{"compound": "NaMoIn2F6", "space_group": "Fm-3m", "method": "HSE", "net moment [μB per atom]": 0.30}
{"compound": "Al3PdTi2", "space_group": "R-3m, no. 166", "system": "on the lattice of Zr2PdAl3", "method": "PBEsol+SOC", "net moment [μB per atom]": 0.31}